a-SiO2 with 4.1 F atoms/nm², etch step (*O)SiF3 + H2O(g) → *OH + SiF3(OH)(g) (H2O breaking the last Si-O back bond; once the site has reacted with 2 HF), reacting Si initially has nearest neighbors F at 1.56, 1.57 and 1.57 Å and O at 1.60 Å and loses its bond to the one at 1.60 Å, 1.45 nm² cell
functional: r²SCAN+rVV10
remark: one patch of a glass that a learned potential made; one site of one small amorphous model; the surface is metastable, as it has a lower form; charges from the smooth valence density
transition-state Bader charge q of the reacting silicon atom: 3.28 e
transition-state Bader charge q of the reacting hydrogen atom: 0.66 e